compound	symmetry	case	functional	remark	result
In adatom on Re(0001)	-	-	transition-state theory on PBEsol with r2SCAN+rVV10's prefactor	the same calculation in r2SCAN+rVV10 missed its lab check on barriers; only a scale, as the barrier is under 3 kT	rate per path of hopping in the easiest direction (250 °C) 1.6e+11 s⁻¹; rate per path of hopping in the easiest direction (400 °C) 2.6e+11 s⁻¹
Ga-Sb bond breaking by H3PO4(aq) in GaSb modeled as a GaCl2(H2O)-SbH2 cluster	-	with 3 extra explicit water molecules and 1 M etchant, route where the new group first attaches to the metal	B3LYP-D4/C-PCM	this method missed its lab check; the metal has fewer neighbors than in many solids, so may react far more easily than its film; the metal may hold too few waters; ωB97M-V's barriers on metals are below measured ones	Gibbs energy rise at 25 °C (between the two points that set ωB97M-V's barrier) 78.9 kJ/mol
rearranged bare monoclinic ZrO2(001) after adsorption of 11.2 HBr/nm²	-	removal of one surface atom as ZrBr4(g), simulation cell with a 1.07 nm² cross-section parallel to the surface	HSE06//r2SCAN+rVV10	not checked against measurements; a rebuilt layer, which a real surface needn't reach; an upper bound	removal energy (at the easiest site found, with any ligands taken from the surface) 0.40 eV
the reaction SiI3N(CH3)2* → N(CH3)2* + SiI3* on Si-terminated Mo5Si3(110)	-	-	r2SCAN+rVV10//rev-vdW-DF2	not checked against measurements	reaction energy (each species adsorbed separately) -1.51 eV
H-terminated Si0.5Ge0.5(100)-(2×1) (one H per dimer atom)	-	C atom (in C6H18AlN3; bonded to 3 H and N; C-N 1.49 Å; one of 2 alike) of reacted Al(NMe2)3 (inserted into a surface Ge-Si bond), at a coverage of 0.82/nm²	PBEsol ΔSCF on r2SCAN+rVV10 geometries	its lab check passed, but had no case like this; one random arrangement of the alloy; other products may be lower	core-level C 1s binding energy (from the vacuum level of the adsorbate-free surface, calibrated to one measured line) 290.52 eV
amorphous InGaZnO4 surface with 6.9 OH groups per nm²	-	band of the O-H stretch of OH bonded to two Zn (mixed with the O-H stretch of OH bonded to Ga and In; one mode per cell) at the reacting site after the step O-H* + O-SiH3* → (O)2SiH2* + H2 (earlier: SiH3(NiPr2) binds at O-H and loses NiPr2 as HNiPr2), cell covering 1.2 square nanometres	r2SCAN+rVV10	such values missed their lab check in r2SCAN+rVV10; one small patch, and a learned potential made the glass; the product may have lower forms	harmonic wavenumber 3769 cm-1; anharmonic wavenumber (Morse estimate) 3580 cm-1; harmonic wavenumber with D in place of H 2744 cm-1
α-Al2O3	R-3c	Tc on Al's site, charge 0, spin 1, about C1 symmetry, nucleus: O with 3 Al at 1.84 to 2.01 Å and 1 Tc at 2.05 Å, 2.05 Å from the atom with the most spin	r2SCAN on HSE06 geometries	in a test radical the isotropic part was over 25% off the all-electron value	isotropic ¹⁷O hyperfine coupling a -3.31 MHz; axial ¹⁷O hyperfine coupling b (A∥ = a + 2b) -2.95 MHz
cubic BAs	-	P interstitial, +1 charge state, 1 × 10²⁰ defects per cm³, excluding phonon scattering by free carriers	PBEsol (partly with r2SCAN force constants) + T-matrix and Boltzmann transport	the same calculation in r2SCAN missed its lab check on dopants that give free carriers; from a small supercell, whose images affect the defect strongly	lattice thermal conductivity at 300 K (with only the defect's force-constant change, as if it had no mass) 81.4 W/(m K)
alpha-cristobalite SiO2(101) with mixed OSiMe3/OH termination (2.4 and 2.4 groups/nm², respectively)	-	band of the O-H stretch of OH bonded to Si (one mode per cell) at the reacting site before the step O-H* + SiMe3(NMe2) → O-SiMe3* + HNMe2, cell covering 1.6 square nanometres	DFT (PBEsol)	not checked against measurements; one of several forms of this termination; rough, from few k-points	infrared intensity (per cell, summed over both in-plane directions) 150 km/mol
the reaction ScBr3* → ScBr2* + Br* on Al/Sc-terminated Al3Sc(111) precovered with 16.4 Al per nm²	-	1.16 nm² cell	r2SCAN+rVV10//rev-vdW-DF2	the same calculation in rev-vdW-DF2 missed its lab check on clean surfaces' barriers; the barrier may be too high, as the path starts above the reactants' lowest state	energy of the transition state relative to the gas-phase reactant -1.96 eV; energy of the transition state less that on the clean surface, both relative to the gas 0.54 eV
ZrSi2	Cmcm, no. 63	Fe dopant on a Si site, lowest-energy inequivalent site, rich limits bounded by the elemental phases or spontaneous vacancy formation, competing compounds not considered	DFT (r2SCAN)	not checked against measurements	solution energy (Zr-rich, Fe from bulk Fe) 0.11 eV; solution energy (Si-rich, Fe from bulk Fe) 0.90 eV
GaN	-	S dopant on a N site adjacent to a Ca dopant on a Ga site, charge +1, spin 1/2, about Cs symmetry, nucleus: Ga with 4 N at 1.90 to 2.02 Å, 2.02 Å from the atom with the most spin	DD-PBE0 on HSE06 geometries	the isotropic part lacks core polarization	isotropic ⁶⁹Ga hyperfine coupling a -61.6 MHz; axial ⁶⁹Ga hyperfine coupling b (A∥ = a + 2b) -2.04 MHz